DFT results

According to r2SCAN-D4/SMD//B3LYP-D4 with no outer waters, the reaction of [Hf(OH)4(H2O)2] with CH4N2O in water to give [Hf(CH4N2O)(OH)4(H2O)] and H2O (ligand, in any protonation state: urea) (remark: not checked against measurements, and ωB97M-V/SMD's mean absolute error on binding constants is 8.1 log units) has a log K at 25 °C of 1.7.

According to HSE06 + one-dimensional multiphonon theory, Rh substituting for Si (Rh(Si)) in 4H-silicon carbide (P6_3mc, no. 186) (hexagonal Si site, spin moment 0 μB in charge state +1 and 1 μB in charge state 0) (remark: other routes probably dominate; such values missed their lab check badly, and real capture can be far faster) has a hole capture cross section by direct multiphonon emission at 300 K for the defect in charge state 0 of 4.2e-24 cm², a hole capture cross section by direct multiphonon emission at 150 K for the defect in charge state 0 of 3.3e-24 cm², a hole capture cross section by direct multiphonon emission at 450 K for the defect in charge state 0 of 8.9e-24 cm², a hole capture coefficient C_p at 300 K by direct multiphonon capture, initial charge state 0 of 3.8e-17 cm³/s and an apparent activation energy E_σ for hole capture at charge 0, from the cross-section near 300 K of 0.03 eV.

According to PBE0-D3(BJ), gaseous Ir(hfac)(CO)2 (hfac: hexafluoroacetylacetonate) has a central Ir to ligand C bond distance of 1.835 angstrom, a central Ir to ligand O bond distance of 2.032 angstrom, an IAO charge on the central Ir of 0.53 e and a Bader charge on the central Ir of 0.84 e.

At the transition-state theory on rev-vdW-DF2//r2SCAN+rVV10 level, the reaction O-H* + Si(nPr)Cl3 → O-SiCl3* + C3H8 (first ligand exchange) on SiO2(101) surface (α-cristobalite) bearing 4.9 OH/nm² as single silanols (A = 1.63 nm² per surface cell) (remark: r2SCAN+rVV10 missed its lab check on barriers) shows a log10[k(300 °C)/s⁻¹], starting from the adsorbed state of -4.3 and a log10[k(400 °C)/s⁻¹], starting from the adsorbed state of -2.0.

At the DFT-PBEsol level, gadolinium-doped wurtzite Al0.67Sc0.33N (8.33% of cation sites) (zero stress, one Al28Sc16Gd4N48 special quasirandom structure (SQS)) (remark: the same calculation in r2SCAN+rVV10 missed its lab check) shows a high-frequency relative permittivity ε_∞ perpendicular to c of 5.76 and an ion-clamped dielectric constant parallel to c of 6.00.

According to r2SCAN+rVV10, a pseudomorphic Al overlayer on Pt(110) (remark: this method missed its lab check on wetting; the program warned about an electronic state; the slab's magnetism may be an artefact; includes a change of the substrate itself) has a formation energy per atom of monolayer 1 relative to the unstrained bulk metal (negative = wetting) of -2.61 eV, a layer 2 addition energy per atom, relative to the equilibrium bulk metal of 0.09 eV, a difference in surface energy between the 1 ML-covered and clean substrate, film atoms referenced to the bulk metal of -3.84 J m-2, an adsorption energy per atom of the first monolayer, free-atom reference (positive = exothermic) of 6.35 eV and a burial energy per atom of the first monolayer, below the substrate's top layer of 0.14 eV.

At the DFT-HSE06 level, a Si dangling bond (backed by two Si and one O) with added O near the interface of HfO2 on Si(001) (0.5 Å into the Si from interface 1, the upper (001) face of Si against HfO2) (remark: one site in one model; the site was built around H, so may be tight; a lower structure may be missing; the passivant also bonds to other atoms; not checked against measurements) shows a passivation reaction energy referenced to molecular O2 (E_F at Si mid-gap, negative = exothermic) of -3.56 eV and a passivation reaction energy (negative if exothermic) from H2O, releasing H2 (Fermi level at mid-gap of Si) of -0.95 eV.

According to optB88-vdW//rev-vdW-DF2, SiH3 adsorbed on CsCl-type RuSi(110) with Ru/Si termination (remark: the same calculation in rev-vdW-DF2 missed its lab check) has an E_form using SiH4 gas and H2 gas as references of -1.20 eV.

According to transition-state theory on r2SCAN+rVV10, H2 adsorbed on β-Si3N4(0001) with 6.0 OH and 6.0 NH per nm², carrying the product of Mo(CO)6 → Mo(CO)5* + CO (1.50 nm² cell, gas at 10 Pa) (remark: not checked against measurements; the slab has a lower form) has a log10 of the fractional coverage of physisorbed or chemisorbed intact molecules in equilibrium with the gas at 250 °C, not counting reactions of -7.9.

According to HSE06-D3//r2SCAN+rVV10, HF on the hydroxylated (001) facet of monoclinic-phase HfO2 bearing 7.6 bridging OH nm⁻² (not dissociated, surface concentration 0.95E14 cm-2) (remark: not checked against measurements; at best metastable, as a reacted form is lower in r2SCAN+rVV10) has an E_ad (negative values indicate attraction to the surface) of -0.64 eV.

At the optB88-vdW//rev-vdW-DF2 level, CH3NH* → CH3* + NH* on Ni/Si-terminated NiSi(111) (remark: the same calculation in rev-vdW-DF2 missed its lab check) shows an intrinsic activation energy of the surface step, from the adsorbed reactant of 1.96 eV.

At the DFT-PBEsol level, orthorhombic intermetallic Zr5Rh2In4 (Pbam, no. 55) (at the r2SCAN equilibrium geometry, lattice constants ordered c < a < b) shows an a-axis ρ₀λ figure of merit in the constant-mean-free-path approximation of 76.9 ×10⁻¹⁶ Ω m², a resistivity–mean free path product for transport along b, constant-λ approximation of 128 ×10⁻¹⁶ Ω m², a resistivity–mean free path product for transport along c, constant-λ approximation of 15.2 ×10⁻¹⁶ Ω m² and a ρλ product (constant mean free path, from the direction-averaged conductivity) of 34.6 ×10⁻¹⁶ Ω m².

At the r2SCAN+rVV10 level, an inhibitor layer of acetone (bound by acetone → C3H5O* + ½ H2) on clean Cu(111) (grafting density 0.7 molecules/nm², 1.48 nm² simulation cell) shows a van der Waals surface coverage of 0.17, a diameter of the largest gap in the layer of 9.1 angstrom and a ⟨z_top⟩ of the adsorbed molecules relative to the surface of 4.0 angstrom.

At the DFT-r2SCAN level, Cd substituting for In (Cd(In)) in indium phosphide (charge state -1) shows an onsite force constant Φ_ii of the cadmium atom along any direction of 6.0 eV/Å².

According to DFT-r2SCAN, (Zn, Hf)-codoped w-Al0.67Sc0.33N with Zn on 4.17% and Hf on 4.17% of cation sites (zero stress, one Al28Sc16Hf2Zn2N48 special quasirandom structure (SQS)) (remark: not checked against measurements) has a cell parameter a of 3.294 angstrom and a c lattice parameter of 5.024 angstrom.

According to PBE0-D3(BJ)//ωB97X-D3(BJ), the gas-phase dissociative electron attachment e⁻ + SnH(OMe)2 → SnH(OMe) + OCH3⁻ (remark: not checked against measurements) has a 0 K thermochemical threshold energy of 0.30 eV.

According to rev-vdW-DF2, an interstitial S atom in the subsurface layers of the Al/Ir-terminated IrAl(110) slab (2.0 × 10¹⁴ S atoms/cm², most stable position in the 2.15–4.3 Å depth range) (remark: this method missed its lab check on pure metals; a whole plane shifted sideways, so it may depend on the slab's size) has an E_abs(S) relative to gas-phase H2S minus H2 (negative = energetically favorable) of 5.19 eV and an energy difference ΔE with respect to S at the surface adsorption site of 6.76 eV.

According to DFT-r2SCAN, yttrium-doped wurtzite AlN (16.7% of cation sites) ((0001) film, +1% biaxial strain, one Al40Y8N48 SQS) (remark: the same calculation in r2SCAN+rVV10 missed its lab check) has a high-frequency relative permittivity ε_∞ perpendicular to c of 4.71 and an ion-clamped dielectric constant parallel to c of 4.84.

According to r2SCAN+rVV10, the P21/c monoclinic phase of HfO2 with Al dopants at 6.25% of cation sites and charge-neutralizing O vacancies at 1.56% of sites (zero stress, one Hf30Al2O63 special quasirandom structure (SQS)) has an average Born effective charge of Al of 3.31 e, an average Born effective charge of Hf of 5.08 e and an average Born effective charge of O of -2.52 e.

At the B3LYP-D4/C-PCM level, Al–O bond cleavage in Al(OH)2(H2O)-OAl(OH)2(H2O) (a cluster model of Al2O3) by NH3 in aqueous solution (explicit solvation by 3 further H2O, 1 mol dm⁻³ etchant, mechanism in which the metal first coordinates the new ligand) (remark: this method missed its lab check; the metal has fewer neighbors than in many solids, so may react far more easily than its film; the metal may hold too few waters; ωB97M-V's barriers on metals are below measured ones; forms with a further bridge, which can be much lower, were left out) shows a ΔG(lower → upper point) at T = 25 °C using the barrier-determining pair from ωB97M-V of 58.3 kJ mol⁻¹.

At the CCSD(T)//ωB97X-D3(BJ) level, gaseous OsS (name: osmium monosulfide) (remark: not checked against measurements) shows an IP_vert of 8.32 eV.

According to r2SCAN + spin-orbit coupling, cubic ScRu3C (scandium ruthenium carbide) (Pm-3m, no. 221) (remark: not checked against measurements) has an electron-phonon coupling constant λ of 0.211, a λ_tr of 0.234 and a logarithmic average phonon frequency ω_log of 22.3 meV.

According to DFT-r2SCAN, interfacial Ni in the Mo(110)/Ti-TiN(111) coincidence interface (Ti-terminated TiN) (one solute atom per 0.98 nm², with TiN strained 0.2% and -2.7% to fit a 14:13 surface-cell match at 0.8° rotation) (remark: this method missed its lab check; an idealized interface, with no sites tried inside the TiN) has a Rice-Wang change in work of separation per solute atom, solute on the TiN fracture surface (negative if embrittling) of -0.21 eV and a change in ideal work of separation per unit area on solute segregation, solute remaining on the TiN surface of -0.03 J m-2.

At the r2SCAN+rVV10//rev-vdW-DF2 level, adsorbed BC on Al/Co-terminated CoAl(110) (remark: the same calculation in rev-vdW-DF2 missed its lab check; the slab's lower magnetic state isn't used) shows a formation energy w.r.t. BH3(g) + CH4(g) + H2(g) of 1.30 eV.

At the transition-state theory on r2SCAN+rVV10 (no better than guessing on published processes) level, the initial uptake of MoCl5 after the inhibitor 1,3-dimethylimidazol-2-ylidene (100 Pa; a full layer wherever it stays) on bare Mo(110) versus amorphous Si3N4 with 4.3 NH2 and 4.3 NH per nm² (precursor at 10 Pa) (remark: this method missed its lab check on sticking probabilities; first steps on ideal surfaces, not a film's selectivity; one patch of a glass that a learned potential made; the slab has a lower form; this approach missed its lab check on selectivity; uptake on Mo(110) may be too high; uptake on Si3N4 may be too high) shows a log10 of the Mo(110)/Si3N4 uptake rate ratio at 250 °C of 0.0, a log10 of the Mo(110)/Si3N4 uptake rate ratio at 400 °C of 0.1 and a log10 of the Mo(110)/Si3N4 uptake rate ratio at 550 °C of 0.5.

According to r2SCAN+rVV10, vacancy-compensated Hf-doped GaN in the layered hexagonal phase, kept flat, with 12.5% Hf and 4.17% vacancies per cation site (zero stress, one Ga40Hf6N48 special quasirandom structure (SQS)) has a mean Ga charge state from Bader partitioning, positive for electron loss of 1.70 e, a mean Hf charge state from Bader partitioning, positive for electron loss of 2.38 e and a mean N charge state from Bader partitioning, positive for electron loss of -1.71 e.

According to r2SCAN+rVV10, a single Au adatom on one layer of pseudomorphic Au on Ru(0001) (remark: the added element's arrangement is assumed) has a closest Au separation at the energetically most favourable adsorption site of 2.73 angstrom, a vertical distance above the outermost atom of the clean surface, at the minimum-energy site of 2.20 angstrom, a QTAIM (Bader) charge at the minimum-energy site of -0.09 e, an unsigned Hirshfeld spin moment of the adatom in its ground-state adsorption site of 0.00 μ_B and a relative energy of the hcp site with respect to the fcc site of 0.025 eV.

At the r2SCAN+rVV10//PBE0-D3(BJ) level, the gas-phase reaction Al(iPr-amd)Cl2 → AlCl2 + iPr-amd (iPr-amd: N,N'-diisopropylacetamidinate) (remark: not checked against measurements) shows a ΔH_r(T = 298 K) of 503.7 kJ mol⁻¹.

According to HSE06 (relaxed in HSE06), H_i defect in amorphous In-Ga-Zn oxide, cation ratio In:Ga:Zn = 2:1:2 (161-atom supercell, sample 5) (remark: a learned potential made the glass; not checked against measurements; the RPA puts such levels lower in energy) has a thermodynamic transition level (+1/-1) below E_C (most favorable site per charge state, only hydride configurations at q = -1) of -0.93 eV and a thermodynamic (+1/-1) level measured downwards from the conduction band minimum, with the site optimized separately for each charge state of -0.77 eV.

At the ωB97M-V/SMD//B3LYP-D4 level, the intermediate in the aqueous cleavage of the Si-Si bond of SiH-Si under the dimer of a nine-atom cage cut from Si(100) and capped with H (a cluster model of silicon) by HF (3 further explicit waters, etchant at 1 mol/L, direct path with no adduct; at this point: with the bond broken and a new group on the center) shows an IAO charge on the central Si atom of 0.74 e, a leaving Si atom charge (IAO) of -0.26 e and a Wiberg bond order (WBO) of the new silicon–fluorine bond of 0.59.

According to PBEsol on HSE06 geometries, a C dangling bond (backed by three Si, a C adatom on the hollow site) (charge -1; 0.4 Å into the amorphous SiO2 from the interface at the Si face (0001) of 4H-SiC; nearest its centre are C at 0.0 Å, Si at 1.9 Å and Si at 1.9 Å) in a stack of SiO2 on the polar faces of 4H-SiC (model 4) (remark: atoms' shifts narrowly missed their lab check; one small model of the interface) has an average initial-state O 1s BE shift due to the defect for the 2 atoms in the lower-valued of 2 groups 3.6 Å from its center of -0.54 eV, a defect-induced O 1s core-level binding energy shift (initial-state approximation, single atom at 3.6 Å from the defect centre, higher-valued of 2 groups there) of -0.47 eV, a defect-induced initial-state ΔE_B(O 1s) for one atom at a distance of 3.7 Å from the defect center of -0.48 eV, a defect-induced initial-state ΔE_B(Si 2p) for one atom at a distance of 3.7 Å from the defect center of -0.56 eV, a defect-induced initial-state ΔE_B(Si 2p) for one atom at a distance of 3.8 Å from the defect center of -0.53 eV and a defect-induced initial-state ΔE_B(C 1s) for one atom at a distance of 3.8 Å from the defect center of -0.61 eV.

According to DFT-r2SCAN, an O atom (bonded to 1 In, 1 Ga and 2 Zn; 2.93 Å from the defect) at an O vacancy holding one H (charge -1; as H on metal; the missing O was bonded to 2 In and 2 Zn; nearest metals Ga at 1.6 Å, In at 1.6 Å, Zn at 2.1 Å, Ga at 3.2 Å and Zn at 3.4 Å) in amorphous indium gallium zinc oxide with an atomic ratio of In:Ga:Zn = 3:1:1 (remark: such values missed their lab check; a learned potential made the glass; it may ionize in a larger cell; metals trap two of the electrons, and in HSE06 such forms are almost never as stable as charge +1; the sign means little, as η is near 1) has a ¹⁷O NMR quadrupolar coupling parameter C_Q of 2.56 MHz and an electric field gradient asymmetry parameter of 0.94.